HSE06 gives trigonal Zn2CaP2 in P-3m1 (uniaxial [11-20] strain of +3%) a computed smallest direct gap of 1.680 eV. PBEsol gives monoclinic Zn2MgRbKSe4 in Cm an average electronic part of the relative permittivity of 5.413 and a mean long-wavelength refractive index of 2.327. PBEsol gives BaMgB2O5 in C2 (remark: without LO-TO splitting) a highest-frequency Γ mode without LO–TO splitting of 1357 1/cm. r2SCAN predicts that rhombohedral ZnHgBe2S4 in R3m has an electron effective mass of 0.29 m_0.